First-principles data

Within r2SCAN+rVV10, the removal of one surface atom as HfCl4(g) on initially bare a-HfO2 after replacement of 2.5 O/nm² with Cl (2 Cl per O replaced) (lateral cell area of 1.20 nm²) (remark: not checked against measurements; a rebuilt layer, which a real surface needn't reach; an upper bound; one patch of a glass that a learned potential made) is found to have an E_removal (easiest site found, any ligands from the surface) of 5.76 eV.